Calculated properties

RPBE ΔSCF on r2SCAN+rVV10 geometries run on Mo(110) (clean surface), C atom (bonded to 3 H and Al) of intact adsorbed AlHMe2, adsorbate coverage of 0.89 per nm² (remark: not checked against measurements; partly dissociated, with a bond stretched by over 18%; at best metastable, as a reacted form is lower) finished: core-level C 1s binding-energy shift (relative to C bonded to 3 H and Al in gaseous AlHMe2, after adding the adsorbate-free surface's work function) = -1.64 eV
r2SCAN+rVV10 run on rock salt AlN with In on 8.33% of the cation sites and Y on 8.33% of the cation sites, stress-free, one quasi-random Al40In4Y4N48 cell finished: effective coordination number of Al = 5.7, mean bond length of Al = 2.053 Å, effective coordination number of Y = 5.9, mean bond length of Y = 2.248 Å, effective coordination number of In = 5.8, mean bond length of In = 2.195 Å
r2SCAN+rVV10 run on Bi_3/hydroxylated α-Al2O3(0001) with 15.3 μ-OH per nm², unreacted on the surface (remark: this method missed its lab check; the flat form isn't level) finished: energy of the heaped or upright form less the flat-lying form = 0.43 eV
r2SCAN+rVV10 run on clean GaAs(110), neutral Cd atom on Ga's site, 1.35 nm² cell (remark: this method missed its lab check) finished: segregation energy from the sixth atomic layer to the top atomic layer (negative if favourable) = -0.43 eV, segregation energy from the sixth atomic layer to the second atomic layer (negative if favourable) = -0.23 eV, segregation energy from the sixth atomic layer to the third atomic layer (negative if favourable) = -0.06 eV, segregation energy from the sixth atomic layer to the fourth atomic layer (negative if favourable) = -0.01 eV
rev-vdW-DF2 run on the reaction Al(Me-amd)(CH3)* → Al(CH3)* + Me-amd* on Al-terminated Ni2Al3(10-11), Me-amd: N,N'-dimethylacetamidinate (remark: this method puts whole depositions too far uphill) finished: reaction energy (each species adsorbed separately) = 0.02 eV
RPBE//rev-vdW-DF2 run on surface reaction (CH3)3CNH2* → CH3C(CH2)(CH3)NH2* + H* over Rh(111) at a Me-amd coverage of 2.5 per nm², 1.57 nm² cell, Me-amd: N,N'-dimethylacetamidinate (remark: any barrier to entering the layer is left out) finished: energy of the transition state relative to the gas-phase reactant = 2.02 eV
r2SCAN ΔSCF on r2SCAN+rVV10 geometries run on amorphous InGaZnO4 with 6.9 OH per nm², N atom (in C12H33N4Zr; bonded to 2 C and Zr, and to Ga of the surface) of reacted Zr(NEtMe)4 (turned into C12H33N4Zr (with H from the slab, on Ga and O)), coverage 0.43 per nm² (remark: not checked against measurements; one small patch, and a learned potential made the glass; the surface is metastable, as it has a lower form; other products may be lower) finished: core-level N 1s binding-energy shift (relative to N bonded to 2 C and Zr in gaseous Zr(NEtMe)4) = 0.34 eV, initial-state part of the N 1s shift (relative to N bonded to 2 C and Zr in gaseous Zr(NEtMe)4) = 1.12 eV, final-state (screening) part of the N 1s shift (relative to N bonded to 2 C and Zr in gaseous Zr(NEtMe)4) = -0.78 eV
r2SCAN on HSE06 geometries run on 2H-aluminum nitride, Ca_Al defect, charge +1, spin 1, about Cs symmetry, nucleus: N with 3 Al at 1.91 to 1.94 Å and 1 Ca at 2.23 Å, with the most spin, mean of 2 alike (remark: in a test radical the isotropic part was over 25% off the all-electron value) finished: isotropic ¹⁴N hyperfine coupling a = 20.5 MHz, axial ¹⁴N hyperfine coupling b (A∥ = a + 2b) = 16.6 MHz
r2SCAN run on amorphous InGaO_x (In/Ga = 2/1), In atom (neighbours O at 2.04, 2.11, 2.16, 2.16, 2.25 and 2.36 Å; nearest metal In at 3.29 Å; 2.29 Å from the defect) at interstitial H (charge +1; as a hydroxyl; nearest metals In at 2.3 Å, In at 2.5 Å, In at 2.8 Å, In at 2.8 Å and In at 2.8 Å) (remark: such values missed their lab check, which had only other elements; a learned potential made the glass; the sign means little, as η is near 1) finished: quadrupole coupling C_Q of ¹¹⁵In = 294 MHz, field-gradient asymmetry η = 0.89
HSE06-D3(BJ)//r2SCAN+rVV10 run on H-terminated Si(100)-(2×1) (one H per dimer atom), etch step H(g) → H (on the site's neighbour Si), with the surface's Si-Si parted (the first reaction of H• near the Si-Si back bond of (*Si)2(*SiH)SiH; biaxially strained by -2%), periodic slab with a lateral area of 1.14 nm² (remark: not checked against measurements) finished: reaction energy (from the separated reactants to the product) = -0.93 eV
HSE06 on r2SCAN geometries run on amorphous InZnO_x (In/Zn = 1/5), O atom (bonded to 4 Zn; 3.32 Å from the defect) at an O vacancy with one H 2.6 Å away (charge +1; as H on metal; the missing O was bonded to 1 In and 3 Zn; the metals nearest to the vacant site are Zn at 2.4 Å, Zn at 2.6 Å, Zn at 2.7 Å, In at 2.9 Å and Zn at 3.1 Å) (remark: such values missed their lab check; a learned potential made the glass; includes a lasting rearrangement of the glass) finished: quadrupole coupling C_Q of ¹⁷O = 2.55 MHz
r2SCAN on r2SCAN+rVV10 geometries run on hydroxylated β-Ga2O3(010) surface with 5.8 terminal and 5.8 bridging OH groups per nm², adsorbed product of the step OH* + CF3COOH → O2CCF3* + H2O, adsorbate coverage of 0.73 per nm² (remark: the product may have lower forms) finished: shift of the vacuum level by the adsorbate (relative to the adsorbate-free surface) = 0.38 eV
CCSD(T) with measured sublimation enthalpies run on the reaction 2 WOCl4(g) + 6 HI(g) → W(s) + WO2Cl2(g) + 3 I2(g) + 6 HCl(g) finished: reaction enthalpy at 298 K = 1.35 eV
r2SCAN with half a core hole run on amorphous InZnO_x (In/Zn = 1/1), O atom (neighbours In at 2.14 Å (which has 5 O), In at 2.15 Å (4 O), In at 2.16 Å (4 O); 1.53 Å from the defect) at an O vacancy (charge +2; the missing O was bonded to 4 In; nearest metals In at 1.7 Å, In at 2.5 Å, In at 2.7 Å, In at 2.7 Å and Zn at 3.5 Å) (remark: such values missed their lab check; a learned potential made the glass; the structure isn't a minimum in HSE06) finished: shift of the onset of the O K-edge absorption (relative to the same atom without the defect) = 0.03 eV, shift of the centroid of the O K-edge absorption (relative to the same atom without the defect) = -0.18 eV
transition-state theory with Eckart tunneling on ωB97M-V//ωB97X-D3(BJ) run on the gas-phase protolysis Pt(CH3)2(cod) + HBr → Pt(CH3)(cod)Br + CH4, cod: 1,5-cyclooctadiene (remark: this method missed its lab check on rates) finished: log10 of the reaction probability per collision (100 °C, high-pressure limit) = -8.6, log10 of the reaction probability per collision (200 °C, high-pressure limit) = -7.8, log10 of the reaction probability per collision (300 °C, high-pressure limit) = -7.2, log10 of the reaction probability per collision (400 °C, high-pressure limit) = -6.8
rev-vdW-DF2 run on reaction AlCpCl* → Al(Cp)* + Cl* on Al-terminated D023-ZrAl3(110) (remark: this method puts whole depositions too far uphill) finished: reaction energy (each species adsorbed separately) = -0.03 eV
LAK on r2SCAN geometries run on amorphous In-Ga-Zn oxide (In:Ga:Zn = 2:1:2), In atom (bonded to 5 O; 2.98 Å from the defect) at interstitial H (charge -1; as H on metal; nearest metals Zn at 1.6 Å, In at 2.1 Å, In at 2.6 Å, In at 3.0 Å and In at 3.4 Å) (remark: such values missed their lab check, which had only other elements; a learned potential made the glass; usually not the lowest form at this charge) finished: quadrupole coupling C_Q of ¹¹⁵In = 176 MHz
r2SCAN+rVV10 run on α-cristobalite SiO2 (101) with silanol number α_OH = 4.9 nm⁻² (single silanols), C atom (in C10H28GeO2SbSi2; bonded to 2 H, O and C; one of 2 alike) of the adsorbed product of the step O-Ge(OEt)3* + Sb(SiMe3)3 → O-Ge(OEt)2(Sb(SiMe3)2)* + SiMe3(OEt) (earlier: Ge(OEt)4 binds at O-H and loses OEt as EtOH), adsorbate coverage of 0.61 per nm² (remark: the product may have lower forms) finished: shortest bond length C-H = 1.09 Å, longest bond length C-H = 1.10 Å, bond length C-O = 1.44 Å, bond length C-C = 1.51 Å, height above the adsorbate-free surface's top heavy atom = 2.2 Å
transition-state theory on RPBE//r2SCAN+rVV10 run on glassy HfF4, ligand transfer F* + SiHCl(CH3)2 → H* + SiFCl(CH3)2, which hands H to a top Hf atom (originally bonded to 6 F), lateral cell area of 1.39 nm² (remark: r2SCAN+rVV10 missed its lab check on barriers; one site of one small amorphous model) finished: log10 of the rate of crossing the barrier in s⁻¹ (from the gas at 1 Torr, per free site, 150 °C) = -17.4, log10 of the rate of crossing the barrier in s⁻¹ (from the gas at 1 Torr, per free site, 250 °C) = -14.2, log10 of the rate of crossing the barrier in s⁻¹ (from the gas at 1 Torr, per free site, 350 °C) = -12.0
r2SCAN-D4//ωB97X-D3(BJ) run on gas-phase conversion of the N,N'-dimethylacetamidinate complex Rh(Me-amd)(CO)2 to RhH(Me-amd)(SiHCl2)(CO)2 by oxidative addition of SiH2Cl2, Me-amd: N,N'-dimethylacetamidinate (remark: the same calculation in ωB97M-V missed its lab check on transition metals' reaction enthalpies) finished: reaction enthalpy at 298 K = -36.1 kJ/mol
r2SCAN run on hexagonal lanthanum oxide [P-3m1, #164], Cu_La defect, q = 0 finished: Bader charge of O (mean over 2 atoms 4.1 Å from the defect's centre) = -1.37 e, Bader charge of La (one atom 5.8 Å from the defect's centre) = 2.09 e, Bader charge of La (one atom 5.9 Å from the defect's centre) = 2.09 e
LAK on r2SCAN geometries run on germanium (space group Fd-3m) substitutionally doped with beryllium to 6.8×10²⁰ atoms/cm³ (1.56 atomic percent), periodically doped with neutral impurities, r2SCAN cell parameters from before doping, excluding SOC, CB edge read at the L point (remark: not checked against measurements) finished: energy of the conduction valley at Γ relative to the band edge (undoped host) = 0.032 eV, change on doping in the energy of the conduction valley at Γ relative to the band edge = 0.043 eV, energy of the conduction valley at 0.81 of the way from Γ to X relative to the band edge (undoped host) = 0.301 eV, change on doping in the energy of the conduction valley at 0.81 of the way from Γ to X relative to the band edge = -0.010 eV
HSE06 on r2SCAN geometries run on amorphous In-Zn oxide (In:Zn = 2:1), In atom (with a share of the trapped electrons; neighbours O at 2.11, 2.16, 2.23 and 2.54 Å; nearest metal In at 2.87 Å; 1.7 Å from the defect) at an O vacancy (charge 0; the missing O was bonded to 3 In; nearest metals In at 1.7 Å, In at 2.1 Å, In at 3.4 Å, In at 3.6 Å and In at 3.8 Å) (remark: such values missed their lab check, which had only other elements; a learned potential made the glass; it may ionize in a larger cell) finished: quadrupole coupling C_Q of ¹¹⁵In = -254 MHz, field-gradient asymmetry η = 0.35
CCSD(T)//ωB97X-D3(BJ) run on gaseous NbO2, name: niobium dioxide finished: adiabatic electron affinity = 1.84 eV
HSE06 run on interstitial H near the interface of Si3N4 on Si(111), 5.8 Å into the Si from interface 1, bonded to 2 Si at charge +1, bonded to 1 Si at charge -1 (remark: one site in one model; a metastable level; this method missed its lab check; includes rebonding) finished: vertical level above valence band of Si (charge -1 to 0) = 0.32 eV, relaxation energy after the vertical transition (charge -1 to 0) = 0.45 eV, mass-weighted displacement ΔQ between the charge states (0/-1) = 5.1 amu^½ Å
r2SCAN-D4/SMD//B3LYP-D4 run on wet-etch step in which HF in water breaks the Si-H bond of SiH2(OH)-H, with 3 extra explicit water molecules and 1 M etchant, via an associative route (remark: this method missed its lab check) finished: Gibbs energy barrier at 25 °C (largest rise from the reactants or any minimum reached first) = 45.7 kJ/mol, log10 of the Eyring rate per bond in s⁻¹ (25 °C, 1 mol/L of etchant) = 4.8
r2SCAN+rVV10//rev-vdW-DF2 run on the reaction SiIOH* → SiOH* + I* on Mo/Si-terminated tetragonal MoSi2(110) (remark: the same calculation in rev-vdW-DF2 missed its lab check; the saddle has no imaginary mode on a rigid slab; the top lies below the separated reactants or products) finished: activation barrier from the adsorbed reactant = -0.01 eV
HSE06 run on an O vacancy near the interface of amorphous SiO2 on β-Ga2O3(-201), 4.2 Å into the amorphous SiO2 from interface 2, at a site bonded to 2 Si (remark: one site in one model; this method missed its lab check) finished: transition level above valence band of amorphous SiO2 (+1/0) = 3.84 eV, transition level below conduction band of amorphous SiO2 (+1/0) = 3.63 eV
LAK on r2SCAN geometries run on amorphous InGaO_x (In/Ga = 1/2), In atom (bonded to 5 O; 3.64 Å from the defect) at an O vacancy holding two H (charge +2; as one H on metal and a hydroxyl; the missing O was bonded to 3 Ga; nearest metals Ga at 1.8 Å, Ga at 2.3 Å, Ga at 2.7 Å, Ga at 3.0 Å and Ga at 3.0 Å) (remark: such values missed their lab check, which had only other elements; a learned potential made the glass; the sign means little, as η is near 1) finished: quadrupole coupling C_Q of ¹¹⁵In = 276 MHz
r2SCAN+rVV10//rev-vdW-DF2 run on Ni(PF3)4 adsorbed on Ni/Si-terminated NiSi(111) precovered with 2.6 N(CH3)2 per nm², 1.54 nm² cell (remark: the same calculation in rev-vdW-DF2 missed its lab check on clean surfaces) finished: adsorption energy (negative if bound) = -0.58 eV, change in adsorption energy from the clean surface (positive if weaker) = 0.05 eV
r2SCAN on HSE06 geometries run on baddeleyite-type hafnium oxide, (Sc_Hf + C_O) complex, charge +1, spin 1, on the O site with 3 Hf at a mean 2.08 Å, about C1 symmetry, nucleus: O with 1 C at 1.32 Å, 1 Sc at 2.19 Å and 2 Hf at 2.32 to 2.76 Å, 1.32 Å from the atom with the most spin (remark: the ground state is unsure; in a test radical the isotropic part was over 25% off the all-electron value) finished: isotropic ¹⁷O hyperfine coupling a = -24.3 MHz, axial ¹⁷O hyperfine coupling b (A∥ = a + 2b) = 10.7 MHz
r2SCAN+rVV10 run on Ir(111) (clean), gain peak (mostly the rock of CH3 bonded to N; the higher in wavenumber of 2 such) in the infrared difference spectrum (after less before, reacting groups only, field normal to the surface, 20 cm-1 line width) of the step Hf(NMe2)4 → Hf(NMe2)3* + NMe2*, lateral cell size 1.0 nm² (remark: not checked against measurements; the product may have lower forms) finished: infrared intensity gained (per cell, as that of one line of the same height) = 10 km/mol